Calculated properties

We ran GGA-PBEsol on Al2C3Cr6Ga [C2/m, monoclinic] and found that its energy of mixing from Cr2AlC and Cr2GaC in the R-3m structure is -0.382 meV/atom, its Poisson's ratio (Hill average) is 0.302, its longitudinal speed of sound in a polycrystal is 7.152 km/s, its transverse speed of sound in a polycrystal is 3.810 km/s and its elastic Debye temperature is 570.7 K.